DFT results

compound  space group  functional  mean distance from Ag to its 12 nearest neighbours [Å]
Ni4CuAgAl2  #65  r2SCAN meta-GGA  2.612